Calculated properties

Calculations on the gas-phase electron-impact dissociative ionization TaCl3Br2 + e⁻ → Cl⁺ + TaCl2Br2 + 2e⁻ with PBE0-D3(BJ)//ωB97X-D3(BJ) (remark: not checked against measurements) yield a thermochemical threshold energy at 0 K of 16.57 eV.
With B2GP-PLYP-D3(BJ)//ωB97X-D3(BJ), we obtain for the gas-phase electron-impact dissociative ionization SiHCl3 + e⁻ → H⁺ + SiCl3 + 2e⁻ (remark: not checked against measurements) a thermochemical threshold energy at 0 K of 17.38 eV.
With PBE0-D3(BJ)//ωB97X-D3(BJ), we obtain for the gas-phase electron-impact dissociative ionization BH2(CO) + e⁻ → CO⁺ + BH2 + 2e⁻ (remark: not checked against measurements) a thermochemical threshold energy at 0 K of 16.54 eV.
Calculations on the gas-phase electron-impact dissociative ionization MoOCl3 + e⁻ → O⁺ + MoCl3 + 2e⁻ with ωB97M-V//ωB97X-D3(BJ) (remark: not checked against measurements) yield a thermochemical threshold energy at 0 K of 19.59 eV.